CsKSe in Pnma by diffusion Monte Carlo on cohesion (with LDA's fixed nodes) -> DMC cohesive energy 2.77 eV atom⁻¹
SbB2O3F3 in P-1 by diffusion Monte Carlo on cohesion (with LDA's fixed nodes) -> DMC cohesive energy 5.38 eV atom⁻¹
SbBr2Cl9 in P-1 by diffusion Monte Carlo on cohesion (with LDA's fixed nodes) -> DMC cohesive energy 1.83 eV atom⁻¹
Ca3SiO5 in P63mc by diffusion Monte Carlo on cohesion (with LDA's fixed nodes) -> DMC cohesive energy 6.02 eV atom⁻¹
AlBO3 in P21/c by diffusion Monte Carlo on cohesion (with LDA's fixed nodes) -> DMC cohesive energy 6.62 eV atom⁻¹
chalcopyrite BeSiN2 by diffusion Monte Carlo on cohesion (with LDA's fixed nodes) -> DMC cohesive energy 5.85 eV atom⁻¹
Y2ZrO5 in Pnma by diffusion Monte Carlo on cohesion (with LDA's fixed nodes) -> DMC cohesive energy 7.49 eV atom⁻¹
NiAs-type BeSe by diffusion Monte Carlo on cohesion (with LDA's fixed nodes) -> DMC cohesive energy 3.36 eV atom⁻¹ [expt.: BeSe (F-43m): cohesive energy = 725 kJ/mol (heats of formation)]
chalcopyrite-type NaPN2 by diffusion Monte Carlo on cohesion (with LDA's fixed nodes) -> DMC cohesive energy 4.31 eV atom⁻¹
alpha-AlF3 in R-3c by diffusion Monte Carlo on cohesion (with LDA's fixed nodes) -> DMC cohesive energy 5.47 eV atom⁻¹ [expt.: cohesive energy = 2067.5 kJ/mol (298.15 K, enthalpy of atomisation at 298 K)]
Sr3(AsO4)2 in R-3m by diffusion Monte Carlo on cohesion (with LDA's fixed nodes) -> DMC cohesive energy 5.14 eV atom⁻¹
K4CdAsP in R3m by diffusion Monte Carlo on cohesion (with LDA's fixed nodes) -> DMC cohesive energy 1.84 eV atom⁻¹
CaMg2Be6Al3N9 in P63 by diffusion Monte Carlo on cohesion (with LDA's fixed nodes) -> DMC cohesive energy 5.07 eV atom⁻¹
MoB2O6 in Cm by diffusion Monte Carlo on cohesion (with LDA's fixed nodes) -> DMC cohesive energy 6.01 eV atom⁻¹
LiBe2BO4 in Pmn21 by diffusion Monte Carlo on cohesion (with LDA's fixed nodes) -> DMC cohesive energy 6.03 eV atom⁻¹
SbF3 in Ama2 by diffusion Monte Carlo on cohesion (with LDA's fixed nodes) -> DMC cohesive energy 3.76 eV atom⁻¹ [expt.: cohesive energy = 352 kcal/mol (298 K)]
Ca3Al2As4 in Pnnm by diffusion Monte Carlo on cohesion (with LDA's fixed nodes) -> DMC cohesive energy 3.73 eV atom⁻¹
SrLaAlTiO6 in R3 by diffusion Monte Carlo on cohesion (with LDA's fixed nodes) -> DMC cohesive energy 6.41 eV atom⁻¹
Cs9(CN)2Cl7 in P31m by diffusion Monte Carlo on cohesion (with LDA's fixed nodes) -> DMC cohesive energy 3.77 eV atom⁻¹
SrPb(SeO4)2 in I-4 by diffusion Monte Carlo on cohesion (with LDA's fixed nodes) -> DMC cohesive energy 4.12 eV atom⁻¹
Sc2CHF in P3m1 by diffusion Monte Carlo on cohesion (with LDA's fixed nodes) -> DMC cohesive energy 5.28 eV atom⁻¹
Mg4(CN2)N2 in Pnma by diffusion Monte Carlo on cohesion (with LDA's fixed nodes) -> DMC cohesive energy 4.41 eV atom⁻¹
GaAsSe in Pm by diffusion Monte Carlo on cohesion (with LDA's fixed nodes) -> DMC cohesive energy 3.24 eV atom⁻¹
(C6H16O3N2)Cl2·H2O in P1 by diffusion Monte Carlo on cohesion (with LDA's fixed nodes) -> DMC cohesive energy 4.07 eV atom⁻¹
Sb2O5 in C2/c by diffusion Monte Carlo on cohesion (with LDA's fixed nodes) -> DMC cohesive energy 4.28 eV atom⁻¹ [expt.: cohesive energy = 4.2 eV per atom]
calcium ferrite-type CaAl2O4 in Pnma by diffusion Monte Carlo on cohesion (with LDA's fixed nodes) -> DMC cohesive energy 6.20 eV atom⁻¹
palmierite-type Ba3(PO4)2 by diffusion Monte Carlo on cohesion (with LDA's fixed nodes) -> DMC cohesive energy 5.87 eV atom⁻¹
Y3O3TeCl in R3m by diffusion Monte Carlo on cohesion (with LDA's fixed nodes) -> DMC cohesive energy 6.48 eV atom⁻¹
NaCl-type SrTe by diffusion Monte Carlo on cohesion (with LDA's fixed nodes) -> DMC cohesive energy 4.07 eV atom⁻¹ [expt.: cohesive energy = 165 kcal/mol, or 3.58 eV per atom]
Be8SiC5 in I-4m2 by diffusion Monte Carlo on cohesion (with LDA's fixed nodes) -> DMC cohesive energy 5.17 eV atom⁻¹
Ba2CaC6O6N6 in R-3 by diffusion Monte Carlo on cohesion (with LDA's fixed nodes) -> DMC cohesive energy 5.99 eV atom⁻¹
LiAl(CN2)2 in Pbcn by diffusion Monte Carlo on cohesion (with LDA's fixed nodes) -> DMC cohesive energy 5.63 eV atom⁻¹